Calculated properties

crystal & case & method & remark & result \\
\hline
OH-terminated amorphous SiO₂ (4.1 OH nm⁻²) & bis(diethylamino)silane adsorbed on a full inhibitor layer of (dimethylamino)trimethylsilane (bound by SiMe3(NMe2) + H* → SiC3H9* + C2H7N; 2.8 per nm²), less one molecule per cell,, supercell area of 1.45 nm² & transition-state theory on r2SCAN+rVV10 & not checked against measurements; one patch of a glass that a learned potential made; the slab has a lower form; with estimated vibrations & log10 of the molecular desorption rate constant in s⁻¹ at 150 °C 11.7 \\
m-HfO₂ & Cu_Hf, spin-1/2 center with charge -2 and roughly C1 symmetry & r2SCAN on HSE06 geometries & - & integrated spin density summed over all Cu sites 0.67 electrons; integrated spin density summed over all Hf sites 0.01 electrons; integrated spin density summed over all O sites 0.32 electrons \\
wurtzite AlN with Be on 16.7% of the cation sites and Sn on 16.7% of the cation sites & stress-free, one quasi-random Al32Be8Sn8N48 cell & DFT (PBEsol) & - & clamped static relative permittivity perpendicular to the c axis 9.98; c-axis static dielectric constant, strain-clamped 11.76 \\
surface reaction AlF* + H* = Al* + HF* on the Al/Ni-terminated (110) facet of NiAl & - & optB88-vdW//rev-vdW-DF2 & the same calculation in rev-vdW-DF2 missed its lab check; no saddle was found on the path; the top lies below the separated reactants or products & energy barrier of the proposed pathway from the isolated adsorbed reactants 2.32 eV \\